ordered Sn₀.₂₅Si₀.₁₂₅Ge₀.₆₂₅ (Cm)
functional: PET-MAD-S 1.6 (machine-learned potential)
atomic volume: 25 Å³ per atom

RuCuAg₂ (P4mm)
functional: MACE-MPA-0 (machine-learned potential)
remark: without LO-TO splitting
highest optical phonon frequency at Γ: 186 cm^-1

GaAsO₄ (I4̄), lattice fixed to that of GaVO₄
functional: TASK
calculated band-gap energy: 4.7 eV

Al₂ZnZr₃ (P4/mmm)
functional: optPBE-vdW
atomic volume: 19 Å³ per atom

Zn₃MnN (P4/mmm)
functional: LDA
D(E) averaged from about 0.4 eV below to about 0.4 eV above EF: 0.466 states/eV per atom
degree of spin polarisation around EF: -22.53 %
maximum spin magnetic moment on a single atom: 2.365 μB

ordered Na₀.₅K₀.₅TlBr₂ (Cmmm)
functional: LDA
remark: doubtful
electron effective mass: 0.28 mₑ

Cu₄IrRh (P4/mmm)
functional: PBEsol
ρ(300 K): 13 μΩ-cm

Zr2SnPtSe8 (P3m1), +2% biaxial strain in the (0001) plane
functional: r²SCAN+D3(BJ)
lattice parameter a: 3.849 angstrom
cell length c: 23.53 angstrom
crystal density: 6.204 g cm⁻³
mean nearest-neighbour (NN) spacing: 2.666 angstrom
minimum first-shell coordination distance d_min of Se: 2.541 angstrom
distance from selenium to the furthest atom in its first coordination sphere: 2.720 angstrom

Nb₂LuLaO₈ (Cm)
functional: r2SCAN
static relative permittivity: 53

LaRu2 (Fd-3m), on the lattice of LaCo2
functional: PBEsol
remark: without LO-TO splitting
highest optical phonon frequency at Γ: 375 cm^-1

BaSrAg2As2 (P-3m1)
functional: r2SCAN
atomic volume: 26 Å³ per atom

MgY2O4 (Cmcm)
functional: PBEsol+U
directional harmonic mean hole mass ⟨1/mh*⟩⁻¹: 1.095 mₑ